At the rev-vdW-DF2 level, the reaction Mo(CH2CHCH2)Cp(CO)2* → Mo(CH2CHCH)Cp(CO)2* + H* on Mo(110) precovered with 1.7 (Cp) per nm² (supercell area of 1.75 nm²) (remark: this method missed its lab check on clean surfaces' barriers; no saddle, as the path falls straight to the products) shows an energy of the proposed path's top relative to the gas-phase reactant of -4.89 eV.
At the r2SCAN+rVV10//rev-vdW-DF2 level, the surface reaction SiH2Cl2_ads → SiHCl2_ads + H_ads on single-crystal Ir(111) (remark: the same calculation in rev-vdW-DF2 missed its lab check; it probably has a faster way to split; no saddle, as the path falls straight to the products; a reactant or product has no intact minimum) shows an energy of the proposed path's top relative to the gas-phase reactant of -1.59 eV.
According to RPBE//rev-vdW-DF2, the reaction RuO4* → RuO3* + O* on Al-terminated RuAl(100) precovered with 2.8 CH3CH(CH2)CH3 per nm² (supercell area of 1.07 nm²) (remark: the barrier may be too high, as the path starts above the reactants' lowest state; no saddle, and the path may rise further) has an energy of the proposed path's top relative to the gas-phase reactant of -4.40 eV.
At the RPBE//rev-vdW-DF2 level, the surface reaction BHF2_ads → BF2_ads + H_ads on single-crystal Rh(111) (remark: no saddle, as the path falls straight to the products; a reactant or product has no intact minimum) shows an energy of the proposed path's top relative to the gas-phase reactant of 0.10 eV.
At the r2SCAN+rVV10//rev-vdW-DF2 level, the reaction RuO4* → RuO3* + O* on Ru(0001) precovered with 5.9 O per nm² (1.02 nm² cell) (remark: the same calculation in rev-vdW-DF2 missed its lab check on clean surfaces' barriers; no saddle was found on the path) shows an energy of the proposed path's top relative to the gas-phase reactant of -4.13 eV.